Computed values

Formula & Symmetry & Method & Result \\
\hline
NbNi$_3$Al$_2$ & P4/mmm, no. 123 & r2SCAN meta-GGA & second-order elastic constant C$_{11}$ 244 GPa; second-order elastic constant C$_{12}$ 160 GPa; second-order elastic constant C$_{13}$ 156 GPa; second-order elastic constant C$_{33}$ 260 GPa; second-order elastic constant C$_{44}$ 129 GPa; second-order elastic constant C$_{66}$ 103 GPa \\
LaYFe$_2$Si$_4$ & Pm, no. 6 & r2SCAN meta-GGA & second-order elastic constant C$_{11}$ 204 GPa; second-order elastic constant C$_{12}$ 68.2 GPa; second-order elastic constant C$_{13}$ 40.8 GPa; second-order elastic constant C$_{22}$ 178 GPa; second-order elastic constant C$_{23}$ 58.9 GPa; second-order elastic constant C$_{33}$ 165 GPa \\
La$_2$NiGeN & P2$_1$/m, no. 11 & r2SCAN meta-GGA & second-order elastic constant C$_{11}$ 116 GPa; second-order elastic constant C$_{12}$ 74.4 GPa; second-order elastic constant C$_{13}$ 55.2 GPa; second-order elastic constant C$_{22}$ 137 GPa; second-order elastic constant C$_{23}$ 74.7 GPa; second-order elastic constant C$_{33}$ 140 GPa \\
Zr$_3$PN$_6$ & Cmc2$_1$, no. 36 & r2SCAN meta-GGA & second-order elastic constant C$_{11}$ 395 GPa; second-order elastic constant C$_{12}$ 88.4 GPa; second-order elastic constant C$_{13}$ 157 GPa; second-order elastic constant C$_{22}$ 337 GPa; second-order elastic constant C$_{23}$ 141 GPa; second-order elastic constant C$_{33}$ 386 GPa \\
CsCl-type MnRh & - & r2SCAN meta-GGA & second-order elastic constant C$_{11}$ 211 GPa; second-order elastic constant C$_{12}$ 156 GPa; second-order elastic constant C$_{44}$ 113 GPa \\
SiC (silicon carbide) & P3m1, no. 156 & r2SCAN meta-GGA & second-order elastic constant C$_{11}$ 530 GPa; second-order elastic constant C$_{12}$ 103 GPa; second-order elastic constant C$_{13}$ 51.3 GPa; second-order elastic constant C$_{33}$ 575 GPa; second-order elastic constant C$_{44}$ 173 GPa; second-order elastic constant C$_{14}$ -33.5 GPa \\
La3Cu4In2 & C2/m & r2SCAN meta-GGA & second-order elastic constant C$_{46}$ -1.3 GPa \\
ScMgInAl & Pmmm, no. 47 & r2SCAN meta-GGA & second-order elastic constant C$_{44}$ 61.7 GPa; second-order elastic constant C$_{55}$ 62.5 GPa; second-order elastic constant C$_{66}$ 58.8 GPa \\
YbNiIn$_4$ & Cmcm, no. 63 & r2SCAN meta-GGA & second-order elastic constant C$_{11}$ 115 GPa; second-order elastic constant C$_{12}$ 35.5 GPa; second-order elastic constant C$_{13}$ 57.0 GPa; second-order elastic constant C$_{22}$ 120 GPa; second-order elastic constant C$_{23}$ 51.0 GPa; second-order elastic constant C$_{33}$ 84.5 GPa \\
Na$_2$TiO$_3$ & C2/c, no. 15 & r2SCAN meta-GGA & second-order elastic constant C$_{44}$ 28.9 GPa; second-order elastic constant C$_{55}$ 56.5 GPa; second-order elastic constant C$_{66}$ 47.4 GPa; second-order elastic constant C$_{15}$ -11.3 GPa; second-order elastic constant C$_{25}$ 7.1 GPa; second-order elastic constant C$_{35}$ -36.9 GPa \\
VO$_2$ (vanadium dioxide) & P$\bar{1}$, no. 2 & r2SCAN+U & second-order elastic constant C$_{11}$ 191 GPa; second-order elastic constant C$_{12}$ 70.1 GPa; second-order elastic constant C$_{13}$ 105 GPa; second-order elastic constant C$_{22}$ 216 GPa; second-order elastic constant C$_{23}$ 119 GPa; second-order elastic constant C$_{33}$ 261 GPa \\
CrSn2F6 & P-1 & r2SCAN+U+rVV10 & second-order elastic constant C$_{44}$ 18.9 GPa; second-order elastic constant C$_{55}$ 19.8 GPa; second-order elastic constant C$_{66}$ 15.6 GPa; second-order elastic constant C$_{14}$ 3.5 GPa; second-order elastic constant C$_{15}$ -4.9 GPa; second-order elastic constant C$_{16}$ 4.0 GPa \\
YTiZn$_2$ & P4/mmm, no. 123 & r2SCAN meta-GGA & second-order elastic constant C$_{11}$ 110 GPa; second-order elastic constant C$_{12}$ 68.1 GPa; second-order elastic constant C$_{13}$ 63.0 GPa; second-order elastic constant C$_{33}$ 145 GPa; second-order elastic constant C$_{44}$ 63.5 GPa; second-order elastic constant C$_{66}$ 80.2 GPa \\
MnFe$_3$Al & P2$_1$/c, no. 14 & r2SCAN meta-GGA & second-order elastic constant C$_{44}$ 43.3 GPa; second-order elastic constant C$_{55}$ 85.7 GPa; second-order elastic constant C$_{66}$ 103 GPa; second-order elastic constant C$_{15}$ 47.1 GPa; second-order elastic constant C$_{25}$ -39.6 GPa; second-order elastic constant C$_{35}$ -20.6 GPa \\
La$_2$Pt$_3$Al$_4$Si$_2$ & Cmmm, no. 65 & r2SCAN meta-GGA & second-order elastic constant C$_{11}$ 173 GPa; second-order elastic constant C$_{12}$ 101 GPa; second-order elastic constant C$_{13}$ 83.8 GPa; second-order elastic constant C$_{22}$ 195 GPa; second-order elastic constant C$_{23}$ 83.4 GPa; second-order elastic constant C$_{33}$ 176 GPa \\
La4Ni3Ga & Pmm2 & r2SCAN meta-GGA & second-order elastic constant C$_{11}$ 64.9 GPa; second-order elastic constant C$_{12}$ 32.9 GPa; second-order elastic constant C$_{13}$ 46.4 GPa; second-order elastic constant C$_{22}$ 77.8 GPa; second-order elastic constant C$_{23}$ 45.9 GPa; second-order elastic constant C$_{33}$ 49.4 GPa \\
V$_4$Mn$_3$Ru & Pmmm, no. 47 & r2SCAN meta-GGA & second-order elastic constant C$_{44}$ 77.8 GPa; second-order elastic constant C$_{55}$ 91.5 GPa; second-order elastic constant C$_{66}$ 90.7 GPa \\
Mn$_4$CrO$_8$ & C2/m, no. 12 & r2SCAN+U & second-order elastic constant C$_{44}$ 28.2 GPa; second-order elastic constant C$_{55}$ 35.5 GPa; second-order elastic constant C$_{66}$ 105 GPa; second-order elastic constant C$_{15}$ 5.9 GPa; second-order elastic constant C$_{25}$ 0.9 GPa; second-order elastic constant C$_{35}$ 10.7 GPa \\
Ti$_6$NbIn & Pm$\bar{3}$, no. 200 & r2SCAN meta-GGA & second-order elastic constant C$_{11}$ 177 GPa; second-order elastic constant C$_{12}$ 81.5 GPa; second-order elastic constant C$_{44}$ 34.4 GPa \\
Fe$_{13}$Si$_2$ & P$\bar{1}$, no. 2 & r2SCAN meta-GGA & second-order elastic constant C$_{44}$ 71.8 GPa; second-order elastic constant C$_{55}$ 85.1 GPa; second-order elastic constant C$_{66}$ 95.4 GPa; second-order elastic constant C$_{14}$ -0.7 GPa; second-order elastic constant C$_{15}$ -49.5 GPa; second-order elastic constant C$_{16}$ 15.9 GPa \\
C$_{19}$H$_{24}$Cl$_2$N$_2$O$_9$ & P1, no. 1 & r2SCAN+rVV10 & second-order elastic constant C$_{44}$ 9.0 GPa; second-order elastic constant C$_{55}$ 7.5 GPa; second-order elastic constant C$_{66}$ 8.2 GPa; second-order elastic constant C$_{14}$ 1.0 GPa; second-order elastic constant C$_{15}$ 2.6 GPa; second-order elastic constant C$_{16}$ 3.4 GPa \\
Sc$_3$MgAu$_4$ & R$\bar{3}$m, no. 166 & r2SCAN meta-GGA & second-order elastic constant C$_{11}$ 171 GPa; second-order elastic constant C$_{12}$ 84.1 GPa; second-order elastic constant C$_{13}$ 67.6 GPa; second-order elastic constant C$_{33}$ 176 GPa; second-order elastic constant C$_{44}$ 33.9 GPa; second-order elastic constant C$_{14}$ -6.8 GPa \\
Sr2Ga2Al & C2/m & r2SCAN meta-GGA & second-order elastic constant C$_{46}$ -4.1 GPa \\
Sb2O2(Se2O5)(SeO3)2 & Pc & r2SCAN meta-GGA & second-order elastic constant C$_{44}$ 29.7 GPa; second-order elastic constant C$_{55}$ 42.1 GPa; second-order elastic constant C$_{66}$ 12.6 GPa; second-order elastic constant C$_{15}$ 17.1 GPa; second-order elastic constant C$_{25}$ -10.9 GPa; second-order elastic constant C$_{35}$ -27.2 GPa \\
Ba$_6$IrAu & C2/m, no. 12 & r2SCAN+rVV10 & second-order elastic constant C$_{44}$ 5.2 GPa; second-order elastic constant C$_{55}$ 12.1 GPa; second-order elastic constant C$_{66}$ 6.0 GPa; second-order elastic constant C$_{15}$ -3.4 GPa; second-order elastic constant C$_{25}$ 0.4 GPa; second-order elastic constant C$_{35}$ -1.1 GPa \\
CaMn(PO$_4$)$_2$ & C2/m, no. 12 & r2SCAN+U & second-order elastic constant C$_{44}$ 79.2 GPa; second-order elastic constant C$_{55}$ 55.8 GPa; second-order elastic constant C$_{66}$ 65.0 GPa; second-order elastic constant C$_{15}$ -25.7 GPa; second-order elastic constant C$_{25}$ -25.0 GPa; second-order elastic constant C$_{35}$ -14.2 GPa \\
TiMnAu$_6$ & C2/m, no. 12 & r2SCAN meta-GGA & second-order elastic constant C$_{44}$ 44.5 GPa; second-order elastic constant C$_{55}$ 31.1 GPa; second-order elastic constant C$_{66}$ 59.2 GPa; second-order elastic constant C$_{15}$ -16.5 GPa; second-order elastic constant C$_{25}$ 4.9 GPa; second-order elastic constant C$_{35}$ 16.3 GPa \\
Ge$_3$Se$_4$ & C2/m, no. 12 & r2SCAN meta-GGA & second-order elastic constant C$_{44}$ 22.6 GPa; second-order elastic constant C$_{55}$ 26.0 GPa; second-order elastic constant C$_{66}$ 21.7 GPa; second-order elastic constant C$_{15}$ 3.3 GPa; second-order elastic constant C$_{25}$ -3.7 GPa; second-order elastic constant C$_{35}$ 11.0 GPa \\
Mg$_2$In$_3$Ga$_4$ & P$\bar{1}$, no. 2 & r2SCAN meta-GGA & second-order elastic constant C$_{11}$ 59.7 GPa; second-order elastic constant C$_{12}$ 45.3 GPa; second-order elastic constant C$_{13}$ 45.0 GPa; second-order elastic constant C$_{22}$ 53.7 GPa; second-order elastic constant C$_{23}$ 37.7 GPa; second-order elastic constant C$_{33}$ 62.8 GPa \\
C$_{16}$H$_6$CuN$_8$ & P$\bar{1}$, no. 2 & r2SCAN+rVV10 & second-order elastic constant C$_{45}$ 0.0 GPa; second-order elastic constant C$_{46}$ 1.3 GPa; second-order elastic constant C$_{56}$ 0.3 GPa \\
Hf$_4$Fe$_2$Sn$_5$ & P2/m, no. 10 & r2SCAN meta-GGA & second-order elastic constant C$_{46}$ 2.3 GPa \\
C$_5$H$_6$CoO$_4$ & P2/c, no. 13 & r2SCAN+rVV10 & second-order elastic constant C$_{44}$ 5.3 GPa; second-order elastic constant C$_{55}$ 15.7 GPa; second-order elastic constant C$_{66}$ 9.7 GPa; second-order elastic constant C$_{15}$ 11.1 GPa; second-order elastic constant C$_{25}$ 5.4 GPa; second-order elastic constant C$_{35}$ 6.2 GPa \\